Calculated properties

r2SCAN+U+rVV10 run on trigonal Cl6 Ni1 Np1 in P-31m finished: band centre from the valence band top (filled shells, Cl 3p) = -2.30 eV